CuScAs2O7 (C2) by r²SCAN (remark: signs depend on the cell's orientation) → purely electronic Pockels coefficient r41 -1.20 pm/V, purely electronic Pockels coefficient r43 -6.02 pm/V, purely electronic Pockels coefficient r22 -0.05 pm/V, purely electronic Pockels coefficient r52 -0.68 pm/V, purely electronic Pockels coefficient r61 0.73 pm/V, purely electronic Pockels coefficient r63 -0.63 pm/V